First-principles data

formula  space group  case  measured  method  remark  result
monoclinic CoPdNi  No. 12  -  -  GGA-PBEsol  -  atomic volume 12.0 Å^3/atom
monoclinic Hf2Sn2S7Se  No. 6  Bi incorporated on the Sn sublattice (Bi_Sn) (next to 4 S and 2 Se), substitution level 1/4  -  GGA-PBEsol  doubtful: it includes the strain energy of another functional's geometry  substitution energy 0.54 eV
hexagonal Cu5Al(10-10) slab  No. 189  thickness t = 11.5 Å  -  GGA-PBEsol  -  surface energy 1.92 J/m2
orthorhombic K2PtSb2  No. 63  -  -  r2SCAN+D3(BJ)-ATM  doubtful  m_h* (harmonic average over directions) 1.069 m0
hexagonal Ti2In  No. 194  -  -  r²SCAN  -  theoretical VBM–CBM gap 0.00 eV
tetragonal HfNb4N5(100) slab  No. 87  thickness t = 7.0 Å  -  HISS  doubtful: it includes the strain energy of another functional's geometry  surface energy 2.09 J/m2
Ga2S2Te  R-3m  sheet, 1 layer  -  r2SCAN+D4  -  work function φ 5.39 eV
orthorhombic Ta3WIr4  No. 47  Ag incorporated on the Ir sublattice (Ag_Ir) (next to 4 Ir and 8 Ta), substitution level 1/16  -  r²SCAN  -  a-axis lattice constant 3.903 angstrom; lattice constant b 3.997 angstrom; c 8.037 angstrom; average distance from the dopant site to its 12 nearest neighbors 2.870 angstrom; volume change per atom 0.450 %
rhombohedral SrRuIr2Ga4  No. 166  Ba incorporated on the Sr sublattice (Ba_Sr), substitution level 1/4  -  BEEF-vdW  doubtful: it includes the strain energy of another functional's geometry  substitution energy 0.30 eV
orthorhombic Ti2PtPd  No. 65  neutral O in an interstitial position (O_i), 32-site supercell  -  HSE  -  average DOS within approximately ±0.4 eV of the Fermi level 0.780 states/eV per atom
monoclinic ordered Si0.5Ge0.3125Sn0.1875  No. 8  Ga incorporated on the Si sublattice (Ga_Si) (site 7 of 8), substitution level 1/16  -  r²SCAN  -  average DOS within approximately ±0.4 eV of the Fermi level 0.088 states/eV per atom
monoclinic In3Ga2P4Sb  No. 8  -  -  r²SCAN  -  atomic volume 25.2 Å^3/atom
PtCu3  I4/mmm  (100) surface, 5.6 Å film  -  GAM  -  average DOS within approximately ±0.2 eV of the Fermi level 0.306 states/eV per atom
cubic La3CoSn  No. 221  Ir incorporated on the Co sublattice (Ir_Co), substitution level 1/8  -  GGA-PBEsol  -  average distance from the dopant site to its 6 nearest neighbors 2.762 angstrom; volume change per atom 1.929 %
celestine (strontium sulphate)  No. 62  (001) surface plane, thickness t = 6.9 Å  -  HSEsol  -  conduction band minimum below the vacuum level 1.52 eV
triclinic ScSeS(100) slab  No. 2  thickness t = 7.4 Å  -  HSE  -  conduction band minimum below the vacuum level 3.53 eV
hexagonal Ti4C2PSe  No. 187  -  -  DFT-LDA  doubtful: it includes the strain energy of another functional's geometry  formation enthalpy -1.15 eV atom⁻¹
monoclinic TaNb2W8  No. 12  -  -  r²SCAN  -  average DOS within approximately ±0.4 eV of the Fermi level 0.404 states/eV per atom
trigonal ordered Hg0.5Zn0.5Se  No. 156  neutral Se vacancy defect (v_Se) (site 6 of 8), 48 atoms per supercell, pure elements as reference  -  SOGGA  doubtful: it includes the strain energy of another functional's geometry  energy of formation 2.26 eV
orthorhombic CsFe2SbP  No. 63  -  -  HISS  -  theoretical VBM–CBM gap 0.00 eV
orthorhombic Mg2YPd(001) slab  No. 63  thickness t = 4.1 Å  -  r²SCAN  -  surface energy 1.07 J/m2
tetragonal Na2GaAlO4  No. 82  -  -  MACE-MPA-0 (machine-learned potential)  -  atomic volume 13.2 Å^3/atom
cubic ScPt7  No. 225  Au incorporated on the Pt sublattice (Au_Pt) (next to 10 Pt and 2 Sc), substitution level 1/28  -  r2SCAN+rVV10  -  average DOS within approximately ±0.4 eV of the Fermi level 0.871 states/eV per atom
stannite Cu2ZnSiTe4  No. 121  Ge incorporated on the Zn sublattice (Ge_Zn), substitution level 1/4  -  MACE-MPA-0 (machine-learned potential)  -  substitution energy 1.34 eV
tetragonal MnFePt2Ni12  No. 123  neutral Ni vacancy defect (v_Ni) (next to 2 Fe, 8 Ni and 2 Pt), 32-site supercell  -  GGA-PBEsol  -  average DOS within approximately ±0.4 eV of the Fermi level 1.327 states/eV per atom; net spin magnetisation per cell 27.8 μB; highest spin moment of any atom 3.237 μB
Rh5Pt  P4/mmm  -  -  MS0  doubtful: it includes the strain energy of another functional's geometry  formation enthalpy -0.01 eV atom⁻¹
ScZrTe  P4/nmm  (100) surface, 12.2 Å film  -  HSE  -  average DOS within approximately ±0.2 eV of the Fermi level 0.560 states/eV per atom
monoclinic SrCa2Cu9  No. 12  -  -  WC  -  average DOS within approximately ±0.4 eV of the Fermi level 0.428 states/eV per atom
tetragonal iron trigallide (FeGa3)  No. 136  Re incorporated on the Ga sublattice (Re_Ga) (3-fold site), substitution level 1/24  -  GGA-PBEsol  doubtful: the moment doesn't fit the electron count, so bands are partly filled on this k-mesh  net spin magnetisation per cell 1.8 μB; highest spin moment of any atom 0.380 μB
monoclinic InWO4F  No. 12  N incorporated on the O sublattice (N_O) (site 1 of 3), substitution level 1/16  -  HSE  -  theoretical largest energy gap near the Fermi level 2.907 eV; theoretical gap between the highest occupied and lowest unoccupied levels 2.228 eV; net spin magnetisation per cell 1 μB; highest spin moment of any atom 0.642 μB
hexagonal HfZrSbAs(11-20) slab  No. 187  thickness t = 9.7 Å  -  GGA-PBEsol  -  work function φ 4.02 eV
LiNbO3-type ZnSnO3  R3c  -  band gap = 3.4 eV  DFT-LDA  -  theoretical largest energy gap near the Fermi level 1.195 eV; theoretical gap between the highest occupied and lowest unoccupied levels 1.195 eV